[r2SCAN] amorphous InGaZnO4 of low density (5.53 g/cm³), O atom (bonded to 4 Ga at 1.89 to 2.07 Å), defect-free, quenched sample 7 (remark: such values missed their lab check; a learned potential made the glass): C_Q(¹⁷O) = -2.24 MHz, electric field gradient asymmetry parameter = 0.72